{"compound": "As dangling bond (backed by one Al, one Ga and one In) near the interface of Al2O3 on As-terminated In0.5Ga0.5As(001)", "system": "1.1 Å into the In0.5Ga0.5As from interface 1, the upper As-terminated (001) face of In0.5Ga0.5As against Al2O3, total charge +1, reaction: As-H → bare As + H in a nearby bond", "method": "r2SCAN meta-GGA", "remark": "one path at one site in one model; the bonds that change differ from those named; may include a change elsewhere in the stack; not checked against measurements", "energy of the transition state relative to the neutral passivated site alone and a hole at the valence edge of In0.5Ga0.5As [eV]": 1.41, "energy of the final state relative to the neutral passivated site alone and a hole at the valence edge of In0.5Ga0.5As [eV]": 0.81}
{"compound": "bare tungsten(110)", "system": "reaction AlMe2(OiPr) → AlMe(OiPr)* + Me* (AlMe2(OiPr) = isopropoxodimethylaluminium) at a full inhibitor layer of acetic acid (bound by AcOH → C2H3O2* + ½ H2; 7.4 per nm²), less one molecule per cell,, 1.48 nm² cell", "method": "r2SCAN+rVV10", "remark": "not checked against measurements; the inhibitors move aside, over an unknown barrier", "reaction energy (from the separated reactants to the adsorbed products) [eV]": -0.83}
{"compound": "(100) slab in vacuum with 6 cation layers cleaved from bulk θ-Al2O3 (space group C2/m)", "system": "indexed on a 11.8 × 2.9 × 5.6 Å cell, 2×1 cell, with 2 H2O taken up on each face per 33 Å² cell", "method": "r2SCAN+rVV10", "remark": "not checked against measurements; sensitive to the arrangement of H", "magnitude of the difference between its faces' vacuum levels [eV]": 0.00, "change in ionisation energy from the bare film (from the bulk band edge, mean of both faces) [eV]": -1.00}
{"compound": "monoclinic HfO2", "space_group": "P21/c", "system": "V_O center, on the O site with 4 Hf neighbours at a mean 2.20 Å, net spin 1 μB at charge -1 and 2 μB at charge -2", "method": "HISS", "remark": "the spin is unsure; this method missed its lab check", "transition level above valence band (-1/-2) [eV]": 6.43, "transition level below conduction band (-1/-2) [eV]": 0.15}
{"compound": "clean (110) surface of molybdenum", "system": "C atom (in CH2; bonded to 2 H, and to 3 Mo of the surface) of the adsorbed product of the step Me* → CH2* + H* (earlier: Me is adsorbed alone), coverage 0.89 per nm²", "method": "PBEsol ΔSCF on r2SCAN+rVV10 geometries", "remark": "not checked against measurements; the product may have lower forms", "core-level C 1s binding-energy shift (relative to C bonded to 4 H in gaseous CH4, after adding the adsorbate-free surface's work function) [eV]": -2.53}
{"compound": "isolated neutral F–Ta atom pair", "system": "lowest electronic state found, spin-unrestricted", "method": "scalar-relativistic ωB97M-V", "remark": "unlike r2SCAN's", "net number of unpaired spins (1.5 Å apart)": 2}
{"compound": "intermediate in the aqueous cleavage of the Si-N bond of Si(OH)3-NH2 (a cluster model of silicon nitride) by HF2⁻ with NH4⁺", "system": "3 further explicit waters, etchant at 1 mol/L, its parts already together, associative path; at this point: adduct", "method": "ωB97M-V/SMD//B3LYP-D4", "Si-N Wiberg bond order (bond to the leaving group)": 0.41, "intrinsic atomic orbital charge on the central Si [e]": 1.90, "intrinsic atomic orbital charge on the leaving N [e]": -0.77, "Si-F Wiberg bond order (new bond)": 0.51}
{"compound": "GaAs", "space_group": "F-43m", "system": "in uniaxial strain normal to (100), lateral lattice held", "method": "DFT (PBEsol)", "true tensile stress (at 36% tensile strain) [GPa]": 18.4, "true tensile stress (at 39% tensile strain) [GPa]": 18.1, "true tensile stress (at 42% tensile strain) [GPa]": 17.8}